First-principles data

zirconium trialuminide in #139, random distribution of aluminum vacancies, D0₂₃-type, 12.0 in every 100 lattice sites, corresponding to 16% of the aluminum sites by r2SCAN on PBEsol geometries (remark: a cell changed shape, which a film might not allow; not fully relaxed) => rough share of the projected density of states at the Fermi level (on Zr) 78 %, rough share of the projected density of states at the Fermi level (on Al) 22 %
RhSi in Pnma, randomly placed Rh atoms on Si sites, 6.0 per 100 lattice sites, or 12% of the Si sites by r2SCAN on PBEsol geometries (remark: many defects may have changed form on relaxing; a cell changed shape, which a film might not allow) => rough share of the projected density of states at the Fermi level (on Si) 7 %, rough share of the projected density of states at the Fermi level (on Rh) 93 %
structurally amorphous Mo3Si, liquid-quenched by r2SCAN on PBEsol geometries (remark: not fully relaxed; a learned potential made the glass) => rough share of the projected density of states at the Fermi level (on Mo) 98 %, rough share of the projected density of states at the Fermi level (on Si) 2 %
zirconium monosilicide in #63, atomic site-swapping disorder, degree of long-range order η = 0.75, 1 for perfect order, 0 for a random alloy by r2SCAN on PBEsol geometries (remark: the lattice partly rebuilt itself on relaxing; a cell changed shape, which a film might not allow) => rough share of the projected density of states at the Fermi level (on Zr) 88 %, rough share of the projected density of states at the Fermi level (on Si) 12 %